Computed values

[r²SCAN+rVV10] trigonal silicon nitride (10-10) covered by cubic molybdenum(110): shortest distance across = 2.13 Å, interface dipole = -1.32 eV
[r²SCAN+rVV10] orthorhombic KAs(001) covered by hexagonal LaZn5(0001): shortest distance across = 2.52 Å, interface dipole = 3.20 eV
[r²SCAN+rVV10] cubic lead sulfide (111) covered by cubic platinum(111), coincidence cell 4: shortest distance across = 2.61 Å, interface dipole = 1.83 eV
[r²SCAN+rVV10] Fm-3m Pt(110) on Pnnm RuAs2(010), fit 2: shortest distance across = 2.35 Å, interface dipole = 0.505 eV
[r²SCAN+rVV10] cubic boron phosphide (110) covered by orthorhombic dinickel germanide (001): shortest distance across = 2.01 Å, interface dipole = -0.685 eV
[r²SCAN+rVV10] cubic gallium antimonide (100) covered by tetragonal iron platinum (001): shortest distance across = 2.49 Å, interface dipole = 0.241 eV
[r²SCAN+rVV10] cubic magnesium silicide (111) covered by hexagonal NdGa2(10-11): shortest distance across = 2.59 Å, interface dipole = 1.05 eV
[r²SCAN+rVV10] rhombohedral potassium lanthanum sulfide (10-14) covered by cubic silver(100): shortest distance across = 2.65 Å, interface dipole = 1.34 eV